First-principles data

hexagonal BaGaZn in P63/mmc, hexagonal; GGA-PBEsol; density of states within about 0.2 eV of the Fermi energy 0.894 states/eV per atom; arithmetic mean of the Voigt and Reuss shear moduli 14.45 GPa; isotropic Young's modulus in the Voigt–Reuss–Hill (VRH) scheme 38.48 GPa; single-crystal elastic constant C11 63.02 GPa; single-crystal elastic constant C12 37.54 GPa; single-crystal elastic constant C13 22.28 GPa
hexagonal CsSe4TlY2 (11-20) surface in P-6m2, hexagonal, 6.2 Å thin film; HSEsol; electron affinity (EA) 2.24 eV
orthorhombic Al4CuNi3 in Pmmm, orthorhombic, Ge atom occupying an Al lattice site (next to 8 Ni), 1-in-16 replacement; r²SCAN; density of states within about 0.4 eV of the Fermi energy 0.320 states/eV per atom
tetragonal AuY3Zn2 in P4/mmm, tetragonal; PET-OMat-S (machine-learned potential); wavenumber of the lowest-lying optical phonon at the Brillouin zone centre (negative if imaginary) 60.77 cm⁻¹
Cd2SnSiO6 in R3, neutral O vacancy (next to 1 Si), 40-atom cell, from the pure elements; r²SCAN+D3(BJ); formation energy E_f 4.35 eV
ZrPt6Sn in P4/mmm, Hf substituting for Zr, 1 in 4; AM05; density of states within about 0.4 eV of the Fermi energy 0.319 states/eV per atom
tetragonal Al4CoGd2Ge2 (001) surface in I4/mmm, tetragonal, 9.7 Å thin film; HSE06 (remark: doubtful); spin polarization near the Fermi level 62.33 %
GeMoRu, (11-20) slab, around 8 Å in thickness, indices relative to the ordered structure's axes; HSEsol; density of states within about 0.2 eV of the Fermi energy 0.670 states/eV per atom